Computed values

crystal & space group & method & density of states within about 0.2 eV of the Fermi level [states/eV per atom] \\
\hline
Nb$_{2}$WS$_{5}$Se & Cm, monoclinic & OFR2 & 0.642 \\